Crystal, Space group, System, Method, Remark, Result
an intermediate of the gas-phase silylation Rh(hfac)(CO)2 + SiH2Cl2 → Rh(SiHCl2)(CO)2 + Hhfac, -, "singlet, whose only reacting bonds are the old Rh-O and the new Rh-Si; Hhfac: hexafluoroacetylacetone (enol), hfac: hexafluoroacetylacetonate", ωB97X-D3(BJ), -, distance between the Rh and O atoms whose bond is broken in the reaction 2.06 angstrom; rhodium-oxygen bond order from Mayer analysis for the bond that the reaction breaks 0.68; distance between the H and Si atoms whose bond is broken in the reaction 2.46 angstrom; hydrogen-silicon bond order from Mayer analysis for the bond that the reaction breaks 0.07; Rh-Si internuclear distance for the bond formed in going from reactants to products 2.29 angstrom; Mayer bond order (MBO) of the Rh–Si bond created during the reaction 0.94
Hf substituting for Al near the a-HfO2/a-Al2O3 interface, -, "5.1 Å into the amorphous Al2O3 from interface 1, at a site bonded to 5 O, Fermi level at the VBM of amorphous HfO2, against hcp Hf and fcc Al", HSE06, one site in one model; a hybrid's energy for a metal is a doubtful reference; not checked against measurements, "formation energy, charge state +1 -4.57 eV"
"NH2/NH-terminated amorphous Si3N4 (4.3 NH2/nm², 4.3 NH/nm²)", -, "band of the symmetric N-H stretch of NH2 bonded to Si (the lower in wavenumber of 2 such; one mode per cell) at the reacting site after the step N-H* + SiMe3(NMe2) → N-SiMe3* + HNMe2, 1.2 nm² supercell", PBEsol, "such values missed their lab check in r2SCAN+rVV10; one small patch, and a learned potential made the glass; the product may have lower forms", harmonic frequency 3368 cm^-1
amorphous In-Zn oxide (In:Zn = 2:1), -, "H atom (neighbours In at 1.82 Å (which has 4 O), In at 2.27 Å (5 O); nearest O at 2.81 and 2.89 Å) at an O vacancy holding one H (charge +1; as H on metal; the missing O was bonded to 4 In; nearest metals In at 1.9 Å, In at 2.4 Å, In at 2.4 Å, In at 2.8 Å and Zn at 3.5 Å)", r2SCAN, "such values missed their lab check, which had only other elements; a learned potential made the glass", C_Q (e²qQ/h) of ²H 0.057 MHz; EFG asymmetry parameter η 0.07
TaN, "P-6m2, No. 187", "Fe diffusing by the vacancy mechanism, substitutional on the N site, paired with a N vacancy, chemical potentials limited by the elemental phases or spontaneous vacancy formation, competing compounds neglected", r2SCAN, this method missed its lab check; may not be converged with the cell's size; a lower path may be missing; diffusion in real samples may be far faster, "activation energy of diffusion with equilibrium vacancies, Ta-rich 4.23 eV; activation energy of diffusion with equilibrium vacancies, N-rich 6.88 eV"
Si(100)-(2×1) with F-saturated dimers (1 F on each dimer Si), -, "one impact of a neutral 25 eV Cl atom, 0° incidence (along the normal), aimed 0.1 Å from the top Si atom, passing an F 1.5 Å above the top at 0.59 Å and an Si at the top at 0.10 Å, slab temperature 0 K, at the time the force on the projectile peaks", r2SCAN, "not checked against measurements; one trajectory, not a mean", potential energy with respect to the substrate at rest and the projectile at infinite separation 8.15 eV
HfSiO4, I41/amd, "Al on Si's site next to Y on Hf's site, charge -1, spin 1/2, about Cs symmetry, nucleus: O with 1 Si at 1.63 Å and 2 Hf at 2.11 to 2.29 Å, 2.73 Å from the atom with the most spin, mean of 2 alike", HSE06, -, ¹⁷O principal hyperfine coupling constant (smallest in magnitude) -0.36 MHz; oxygen-17 hyperfine interaction tensor eigenvalue with the middle absolute value -0.50 MHz; largest-magnitude principal value of the ¹⁷O hyperfine tensor -19.0 MHz; core-polarization contribution to the ¹⁷O isotropic hyperfine coupling constant 4.89 MHz
Sc substituting for one Si atom at a depth of 0.6 Å in Co/Si-terminated CoSi(100), -, -, BEEF-vdW on rescaled rev-vdW-DF2 geometries, the same calculation in rev-vdW-DF2 missed its lab check on pure metals, segregation energy E_seg with respect to the same type of site at a depth of 4.4 Å (negative if this site is favoured) -0.89 eV
layered hexagonal (held flat) Al0.75Sc0.25N with C on 2.08% of the anion sites and O on 2.08% of the anion sites, -, "zero pressure, one Al36Sc12CN46O SQS", r²SCAN+rVV10, not checked against measurements, a lattice parameter 3.389 angstrom; c-axis length 4.275 angstrom
amorphous InGaZnO4 with a surface OH density of 6.9 nm⁻², -, "surface Zn atom (bonded to 4 O; 2.6 Å below the adsorbate-free surface's top heavy atom) beside the adsorbed product of the step O-GaEt2* + H2O → O-GaEt(OH)* + C2H6 (earlier: GaEt3 binds at O-H and loses Et as C2H6), surface coverage 0.86 nm⁻²", HSE06 ΔSCF on r²SCAN+rVV10 geometries, "its lab check passed, but had no case like this; one small patch, and a learned potential made the glass; the surface is metastable, as it has a lower form; the product may have lower forms", EB(Zn 2p3/2) − EB(substrate Zn 2p3/2) 0.36 eV
4H-SiC, -, "Al-P pair (Al_Si–P_C), ground-state configuration in each charge state", HSE06, not checked against measurements, "ΔE^f (q = 0, hydrostatic, ΔV/V0 = -1.5%) 321 meV; ΔE^f (q = 0, hydrostatic, ΔV/V0 = +1.5%) -314 meV; ΔE_form (-2% biaxial strain, (001) plane, q = 0) 847 meV; ΔE_form (+2% biaxial strain, (001) plane, q = 0) -807 meV; change in defect formation energy at -1% strain under uniaxial stress along [100], charge state 0 163 meV; change in defect formation energy at +1% strain under uniaxial stress along [100], charge state 0 -164 meV"
HF attack on an In(OH)2(H2O)-NHIn(OH)2(H2O) cluster representing InN with In–N bond rupture in aqueous medium, -, "with 3 extra explicit water molecules and 1 M etchant, route where the new group first attaches to the metal", ωB97M-V/SMD//B3LYP-D4, "this method missed its lab check; the change with temperature is unreliable; the metal has fewer neighbors than in many solids, so may react far more easily than its film; the metal may hold too few waters; ωB97M-V's barriers on metals are below measured ones; forms with a further bridge, which can be much lower, were left out", Gibbs free energy barrier at 80 °C (largest rise from the reactants or any preceding minimum) 59.0 kJ/mol; log10 of the reaction rate per bond in 1/s from the Eyring equation at 80 °C with 1 M etchant 4.1
exchange reaction RhH(CO)4(g) + Ga(CH3)3(g) → Rh(CH3)(CO)4(g) + GaH(CH3)2(g), -, -, ωB97X-D3(BJ), -, ΔS of reaction at 1 bar and 298 K -5.8 J/(mol K); ZPE contribution to the enthalpy of reaction 0.9 kJ/mol
OH-terminated m-ZrO2(-111) (4.5 bridging OH nm⁻²), -, "F atom (bonded to Cl; accepting an H bond from O) of intact adsorbed ClF3, surface coverage 0.75 nm⁻²", PBEsol ΔSCF on r²SCAN+rVV10 geometries, "not checked against measurements; at best metastable, as a reacted form is lower; less sure, as electrons probably drifted into a level that the hole pulls down", ΔBE(F 1s) vs. F bonded to Cl at 1.71 Å in ClF3(g) -2.60 eV
NiSi2, Fm-3m, "Ir migration by the vacancy mechanism, on Ni's site, paired with a vacancy of Ni", PBEsol on r²SCAN geometries, the same calculation in r2SCAN missed its lab check; an upper bound, Ea for diffusion at constant cv 4.34 eV
aqueous complexation reaction [Hf(C6H4O2)(OH)4]²⁻ + C6H6O2 = [Hf(C6H4O2)2(OH)2]²⁻ + 2 H2O, -, "ligand, in any protonation state: catecholate", PBE0-D3(BJ)/SMD//B3LYP-D4 with 12 explicit outer waters, "not checked against measurements, and ωB97M-V/SMD's mean absolute error on binding constants is 2.5 log units", logarithm of the equilibrium constant (log_10 K) at 25 °C 9.2
"Ge(100)-(2×1) with every dimer capped by one OH and one H, the OH groups aligned on one side of the row", -, "surface O atom (bonded to H and Ge, and to Zn of the adsorbate; donating an H bond to O; level with the adsorbate-free surface's top heavy atom) beside reacted ZnEt2 (split into C2H6OZn (with OH from the slab, on O) and C2H5 (on Ge)), surface coverage 0.78 nm⁻²", HSE06 ΔSCF on r²SCAN+rVV10 geometries, "its lab check passed, but had no case like this; other products may be lower", BE(O 1s) relative to E_vac of the surface prior to adsorption (single-line experimental calibration) 536.45 eV
HfS2 (P-3m1) with P on 1.04% of the S sites (3.1×10²⁰ cm⁻³), -, "non-SOC calculation, bulk layered phase, ordered array of charge-neutral dopants, undoped lattice constants from r2SCAN+rVV10", LAK on r²SCAN+rVV10 geometries, not checked against measurements, calculated Eg (undoped host) 1.620 eV
normal Si-O bond close to the Si(001)/Si4O5N2 interface, -, "1.4 Å into the amorphous Si4O5N2 from interface 1, total charge 0, reaction: among the atoms of Si-O + H2O, a step that breaks O-H and forms Si-O and O-H", RPBE, one path at one site in one model; a more direct path may be much lower; not checked against measurements, energy of the transition state with respect to the neutral site plus free H2O 2.17 eV
the gas-phase abstraction Al(CH3)3 + O → Al(CH2)(CH3)2 + OH, -, -, transition-state theory with Eckart tunneling on CCSD(T)//ωB97X-D3(BJ), "this method's rates of abstraction were about tenfold off measurements; in ωB97M-V at 300 °C it's limited by collisions, so only an upper bound; overstated, as the saddle lies below the reactants; the pair may be trapped as a complex", log10(k∞/cm³ molecule⁻¹ s⁻¹) at 100 °C -9.2; log10(k∞/cm³ molecule⁻¹ s⁻¹) at 200 °C -9.2; log10(k∞/cm³ molecule⁻¹ s⁻¹) at 300 °C -9.1; log10(k∞/cm³ molecule⁻¹ s⁻¹) at 400 °C -9.1
W–N bond cleavage in WO2(OH)-NHWO2OH (a cluster model of the oxidized tungsten nitride surface) by F⁻ in aqueous solution, -, "with 3 extra explicit water molecules and 1 M etchant, route where the new group first attaches to the metal", PBE0-D3(BJ)/SMD//B3LYP-D4, "this method missed its lab check; includes the metal's uptake of water; the metal may hold too few waters; forms with a further bridge, which can be much lower, were left out", "Gibbs free energy of association of the separated reactants into the reactant complex at 25 °C -45.2 kJ/mol; free energy of TS1 (W–F formation with H transfer) relative to the isolated reactants at 25 °C -29.4 kJ/mol; intermediate free energy referenced to the free reactants (bond not yet broken, entering group other than water bonded to the metal, 25 °C) -68.4 kJ/mol; free energy of the second transition state (W–N bond breaking) relative to the isolated reactants at 25 °C -56.6 kJ/mol; Gibbs free energy change from the separated reactants to the product complex at 25 °C -106.3 kJ/mol"
HfZrO4, "Pc, No. 7", "La-N pair (La_Hf–N_O), polar orthorhombic phase, Hf and Zr in alternate (001) planes, charge 0, at a 4-fold site of O, C1 symmetry, local vibrational mode: the only one, mainly a stretch of O-N", PBEsol at r²SCAN's lattice, "its lab check passed, but had no case like this; may lie within the host's longitudinal optical band", harmonic vibrational frequency 824 cm^-1
N substituting for O near the a-HfO2/a-InGa3Zn2O8 interface, -, "interface 1, depth 1.5 Å into a-InGa3Zn2O8, CN(Ga) = 2, CN(Hf) = 1", HISS, one site in one model; a nearby site is lower; a lower state of another sort isn't counted; includes a wider rearrangement of the stack; not converged with the cell's size; an unsure charge correction; its depth differs with its charge; the same calculation in HSE06 missed its lab check, "effective correlation energy U (negative for negative-U behavior), charge state +4 0.06 eV; effective correlation energy U (negative for negative-U behavior), charge state +3 0.14 eV"
amorphous In-Zn oxide (In:Zn = 1:2), -, "O atom (bonded to 2 In and 2 Zn; 3.64 Å from the defect) at interstitial H (charge -1; as a hydroxyl; nearest metals Zn at 2.2 Å, Zn at 2.2 Å, Zn at 2.6 Å, In at 2.7 Å and In at 2.9 Å)", LAK on r²SCAN geometries, "such values missed their lab check; a learned potential made the glass; it may ionize in a larger cell; metals trap two of the electrons, and in HSE06 such forms are almost never as stable as charge +1", nuclear quadrupole coupling constant C_Q of ¹⁷O 2.51 MHz
theta-Al2O3, C2/m, "Hf on Al's site next to a vacancy of Al, charge 0, spin 1, on the Al site with 4 O at a mean 1.77 Å and the Al site with 4 O at a mean 1.77 Å, about Cs symmetry, nucleus: Al with 4 O at 1.74 to 1.79 Å, 1.79 Å from the atom with the most spin, mean of 2 alike", r²SCAN on HSE06 geometries, the ground state is unsure, ²⁷Al CQ -6.55 MHz; Voronoi atomic spin population ρ -0.004 electrons
amorphous In-Ga-Zn oxide (In:Ga:Zn = 1:2:1), -, "O atom (bonded to 1 In, 2 Ga and 1 Zn at 1.88 to 2.46 Å), defect-free, quenched sample 5", LAK on r²SCAN geometries, such values missed their lab check; a learned potential made the glass, nuclear quadrupole coupling constant C_Q of ¹⁷O -2.09 MHz
a-InGaZnO (In:Ga:Zn = 3:1:2), -, "O atom (bonded to 3 In and 1 Ga; 3.29 Å from the defect) at an O vacancy holding two H (charge 0; as two H on metals; the missing O was bonded to 2 In, 1 Ga and 1 Zn; nearest metals In at 2.0 Å, In at 2.2 Å, Ga at 2.3 Å, Zn at 2.8 Å and Ga at 3.3 Å)", r2SCAN, "such values missed their lab check; a learned potential made the glass; includes a lasting rearrangement of the glass; the sign means little, as η is near 1", nuclear quadrupole coupling constant C_Q of ¹⁷O 3.63 MHz; EFG asymmetry parameter η 0.95
"HfO2:(Al,H) in the polar Pca2₁ phase, 3.12% cation-site Al and 1.56% anion-site H", -, "zero pressure, one Hf31AlO63H SQS", LDA, -, "mean static relative permittivity at constant strain 21.1; κ along the long axis a (static, fixed strain) 18.7; static dielectric tensor component ε22 at constant strain 23.3; clamped static relative permittivity along the polar axis c 21.2"
"Si0.5Ge0.5(100), with OH on each dimer's Si and H on its Ge, on alternate sides of the row", -, "Mo atom (in F6Mo; bonded to 6 F, and to Ge of the surface) of reacted MoF6 (split into F5Mo (on Ge) and F (on Si)), coverage 0.82 per nm²", HSE06 ΔSCF on r²SCAN+rVV10 geometries, "not checked against measurements; one random arrangement of the alloy; other products may be lower; less sure, as electrons probably drifted into a level that the hole pulls down; functionals disagree widely; less sure for a transition metal in a compound", Mo 3d5/2 binding energy shift relative to Mo bonded to 6 F in gas-phase MoF6 -7.88 eV
bulk AlN (P63mc) in which oxygen occupies 6.25% of the nitrogen positions (impurity density 3.0×10²¹ cm⁻³), -, "neutral dopants on a regular lattice, r2SCAN cell of the dopant-free crystal, SOC off", r2SCAN, the same calculation in HSE06 missed its lab check, "band-filling shift of the absorption edge for as many electrons in the rigid bands of the dopant-free host 1.128 eV; optical mass m_opt of the unperturbed host bands filled to the same electron concentration 0.548 m0; unscreened plasma frequency ħω_p (rigid-band model of the undoped host, same electron density) 2.75 eV"
surface Si vacancy on Si-terminated WSi2(112) (C11b phase), -, most stable rearrangement of the surface atoms found with 1×1 periodicity, RPBE, the same calculation in r2SCAN missed its lab check on pure metals' adatoms; may depend on the cell's size; this form of the face wouldn't be stable in equilibrium; may not be converged with the cell's size, "E_f + Em, diffusion ∥ [11-1], stoichiometric, 300 °C 1.72 eV; Ea of diffusion ⊥ [11-1], formation energy included, stoichiometric crystal at 300 °C 1.04 eV"
a-InGaZnO (In:Ga:Zn = 2:1:1), -, "O atom (bonded to 2 In and 1 Ga; to 3 In and 1 Ga without the defect; 1.73 Å from the defect) at interstitial H (charge -1; as a hydroxyl; nearest metals Ga at 2.4 Å, In at 2.5 Å, Ga at 2.7 Å, Zn at 2.7 Å and In at 2.7 Å)", r2SCAN, "such values missed their lab check; a learned potential made the glass; metals trap two of the electrons, and in HSE06 such forms are almost never as stable as charge +1; includes a lasting rearrangement of the glass", nuclear quadrupole coupling constant C_Q of ¹⁷O -3.74 MHz; EFG asymmetry parameter η 0.79